r2SCAN run on RhIr (R-3m) finished: unscreened plasma frequency = 9.76 eV, vF,rms = 6.95 ×10⁵ m/s, ρλ = 3.72 ×10⁻¹⁶ Ω m², minimum plasma energy ħω_p = 9.43 eV, max. plasma freq. = 9.93 eV, ρ × λ (best axis) = 3.59 ×10⁻¹⁶ Ω m²
r2SCAN+U run on rhombohedral CsNiAsO4 (R-3, no. 148) finished: energy separation to the next valence band of the same spin = 0.00 eV
r2SCAN run on cubic MgHfRhCu (F-43m, no. 216) finished: N(EF) = 0.62 per eV per atom
r2SCAN+U run on monoclinic CuFe3(PO4)4 (Pm, no. 6) finished: electron effective mass along b = 0.46 m0
r2SCAN run on tetragonal V3W4Mo (P4/mmm, no. 123) finished: N(EF) = 0.53 per eV per atom
r2SCAN+U run on triclinic Ba2NiTe4O10Cl2 (P-1, no. 2) finished: elastic constant C24 = -8.8 GPa, elastic constant C25 = -5.3 GPa, elastic constant C26 = 8.6 GPa, elastic constant C34 = -4.3 GPa, elastic constant C35 = -6.9 GPa, elastic constant C36 = 6.5 GPa
r2SCAN+rVV10 run on tetragonal ordered Cd0.5Zn0.5Te (P-4m2, no. 115) finished: hole effective mass in the ab plane = 0.46 m0, hole effective mass along the c axis = 0.56 m0
r2SCAN+rVV10 run on Sr2IrSbN (P4/mmm) (remark: metallic, and in good metals electrons carry most of the heat) finished: B/G ratio = 2.30, longitudinal sound velocity = 4.05 km s⁻¹, transverse sound velocity = 2.12 km s⁻¹, mean sound speed = 2.38 km s⁻¹, Debye characteristic temperature = 245 K, amorphous limit of the lattice thermal conductivity = 0.55 W/m-K
r2SCAN+rVV10 run on monoclinic Fr2PaPo3 (C2/m, no. 12) finished: average Bader volume per Fr atom = 46.9 Å³, average Bader volume per Pa atom = 26.0 Å³, average Bader volume per Po atom = 56.3 Å³
r2SCAN run on rhombohedral zinc orthotellurate (R-3, no. 148) finished: effective mass of electrons in the (001) plane = 0.28 m0, conduction-band effective mass along c = 0.29 m0
HSE06 run on Ca2CuIrO6 (C2/m) finished: computed Eg = 1.44 eV
r2SCAN run on TlSeO4 (R32) finished: formation energy per atom = -0.76 eV atom⁻¹
r2SCAN run on Sr2IrCuIn4 (Amm2) finished: unscreened plasma frequency = 3.72 eV, vF,rms = 5.31 ×10⁵ m/s, ρλ = 20.4 ×10⁻¹⁶ Ω m², minimum plasma energy ħω_p = 3.15 eV, max. plasma freq. = 4.20 eV, ρ × λ (best axis) = 16.6 ×10⁻¹⁶ Ω m²
r2SCAN run on orthorhombic Pb3TiO6 (Cmc2_1, no. 36) finished: principal component of the electric field gradient at the titanium site = 4.42 ×10²¹ V/m², EFG asymmetry (Ti) = 0.04, size of the Ti NMR quadrupolar coupling CQ = 26.4 MHz, highest zero-field quadrupole resonance frequency of the Ti nuclei = 5.66 MHz
r2SCAN+rVV10 run on triclinic C27H29NO6S (P1, no. 1) finished: B/G ratio = 2.55, longitudinal sound velocity = 3.69 km s⁻¹, transverse sound velocity = 1.87 km s⁻¹, mean sound speed = 2.10 km s⁻¹, Debye characteristic temperature = 301 K, amorphous limit of the lattice thermal conductivity = 0.96 W/m-K
r2SCAN run on orthorhombic Pt3Cu2In (Cmmm, no. 65) finished: real part of the dielectric function at 633 nm = -4.5, dielectric loss factor ε″ at 633 nm wavelength = 18
r2SCAN run on tetragonal ScZrInAl (P4mm, no. 99) finished: shear modulus G = 44.9 GPa, Young modulus = 115 GPa, Poisson's ratio = 0.28, ρ = 5.59 g/cm3, incompressibility K = 88.3 GPa, universal elastic anisotropy (AU) = 1.1
r2SCAN+rVV10 run on CdSb4Se7 (P-3m1) finished: atomic volume = 26.4 Å^3/atom
r2SCAN+rVV10 run on monoclinic CsPbScTe3 (P2_1/m, no. 11) finished: mean Bader charge on cesium atoms = 0.77 e, mean Bader charge on lead atoms = 0.46 e, mean Bader charge on scandium atoms = 1.71 e, mean Bader charge on tellurium atoms = -0.98 e
r2SCAN run on Ba3Pt8In (R3m) finished: interband ε2 at 3 eV = 14, interband ε2 at 5 eV = 7.6
r2SCAN+U run on orthorhombic neodymium cuprate (Cmce, no. 64) (remark: 4f levels left out) finished: convex hull distance ΔE_hull = 43 meV per atom, ρ = 7.52 g/cm3, net magnetic moment excluding 4f moments = 0.00 μB per formula unit [observed: Nd2CuO4 (tetragonal, I4/mmm): density = 7.3 g/cm³]
r2SCAN shifted to the HSE06 gap run on trigonal La6NiGe2S14 (P3, no. 143) finished: lowest photon energy with direct absorption coefficient α_dir ≥ 1 μm⁻¹ = 3.01 eV, computed offset of the absorption onset above the band gap = 0.23 eV, lowest photon energy with direct absorption coefficient α_dir ≥ 10 μm⁻¹ = 3.75 eV, direct absorption coefficient at 589 nm = 0.00 per μm, ideal solar conversion efficiency of a 0.5 micron thick PV cell without phonon-assisted absorption = 4.4 %
r2SCAN+rVV10 run on rhombohedral EuSn2P2 (R-3m, no. 166) finished: real part of the dielectric function at 633 nm = 13, dielectric loss factor ε″ at 633 nm wavelength = 14
r2SCAN run on orthorhombic Y2Co5B4 (Fmmm, no. 69) finished: magnetic moment per atom = 0.04 μ_B/atom
r2SCAN run on cubic VMnFeRu (F-43m, no. 216) finished: real part of the dielectric function at 633 nm = 1.4, dielectric loss factor ε″ at 633 nm wavelength = 37
r2SCAN run on orthorhombic La2Sn5 (Cmmm, no. 65) finished: formation energy per atom = -0.64 eV atom⁻¹
r2SCAN run on tetragonal RuAuZn (P4/nmm, no. 129) finished: atomic volume = 14.9 Å^3/atom
r2SCAN run on tetragonal La2AuZn4Ge3 (P-4m2, no. 115) finished: worst-axis ρ0λ = 147 ×10⁻¹⁶ Ω m²
r2SCAN+rVV10 run on trigonal KNaHfCl6 (P-31c, no. 163) finished: mean Bader charge on potassium atoms = 0.88 e, mean Bader charge on sodium atoms = 0.88 e, mean Bader charge on hafnium atoms = 2.52 e, mean Bader charge on chlorine atoms = -0.71 e
r2SCAN run on CsCl-type CoGa finished: logarithmic volume derivative of the magnetic moment = 2.67, incompressibility K = 183 GPa
r2SCAN+U run on triclinic Ag2Fe(BO3)2 (P-1, no. 2) finished: B/G ratio = 2.90, longitudinal sound velocity = 5.74 km s⁻¹, transverse sound velocity = 2.79 km s⁻¹, mean sound speed = 3.13 km s⁻¹, Debye characteristic temperature = 423 K, amorphous limit of the lattice thermal conductivity = 1.3 W/m-K
HSE06 run on FeGeOSe (Pca21) finished: computed Eg = 1.73 eV